zinc-blende InP, In-on-P antisite, charge +3, spin 1/2, about Cs symmetry, nucleus: In with 3 P at 2.49 to 2.56 Å and 1 In at 2.87 Å, 2.87 Å from the atom with the most spin, mean of 2 alike; DFT-HSE06 (remark: this charge is never the stable one; the isotropic part lacks core polarization); principal ¹¹⁵In hyperfine value (smallest in size) 97.8 MHz; principal ¹¹⁵In hyperfine value (middle in size) 101 MHz; principal ¹¹⁵In hyperfine value (largest in size) 306 MHz